Computed values

amorphous ternary oxide containing indium and zinc in a mole ratio of 1 to 3, Zn atom (neighbours O at 1.98, 1.98 and 2.06 Å; H at 1.64 Å; nearest metal Zn at 2.88 Å; 1.64 Å from the defect) at an O vacancy holding two H (charge 0; as two H on metals; the missing O was bonded to 1 In and 3 Zn; nearest metals Zn at 2.1 Å, Zn at 2.1 Å, Zn at 2.3 Å, In at 2.3 Å and Zn at 3.2 Å) by r²SCAN (remark: not checked against measurements; a learned potential made the glass; with the core hole its sign may differ) -> initial-state chemical shift of the Zn 1s binding energy from its mean in the defect-free film 0.66 eV, initial-state contribution to the Zn 1s binding energy shift, referenced to the same atom with no defect present 0.54 eV
InGaZnO<sub>4</sub> (amorphous, low density, 5.53 g/cm³), Zn atom (bonded to 4 O; 3.81 Å from the defect) at an O vacancy holding two H (charge +2; as one H on metal and a hydroxyl; the missing O was bonded to 4 In; nearest metals In at 2.3 Å, In at 2.3 Å, In at 2.3 Å, In at 2.6 Å and Ga at 3.6 Å) by r²SCAN (remark: not checked against measurements; a learned potential made the glass; without the cell's charged background, about 0.2 eV higher per unit of positive charge; with the core hole its sign may differ) -> initial-state chemical shift of the Zn 1s binding energy from its mean in the defect-free film 0.63 eV, initial-state contribution to the Zn 1s binding energy shift, referenced to the same atom with no defect present 0.03 eV